Crystal & Space group & System & Method & Remark & Result & experiment \\
\hline
SnMg₂GeSe₆ & R3 & - & SevenNet-l3i5 (machine-learned potential) & without LO-TO splitting & highest Γ-point phonon frequency 215 cm-1 & - \\
BiOsBa₂O₆ & R-3 & under uniaxial strain of +1.5% in the [1-100] direction & HSE06 & not the ground state & mean atomic volume 15.3 Å³/atom & - \\
GaGd₃C & Pm-3m & - & r2SCAN & - & calculated energy band gap 0.00 eV & - \\
rock salt BaO & - & under biaxial strain of +1% in the (110) plane & HSE06 & - & calculated smallest valence-to-conduction band gap at the same k-point 3.340 eV; E_strained − E_unstrained 1.394 meV per atom; average in-plane stress (σ_xx + σ_yy)/2 (tensile > 0) 1.300 GPa & unstrained BaO (NaCl type, Fm-3m): smallest direct gap 3.98 eV (single crystal, 2 K, direct gap at X point) \\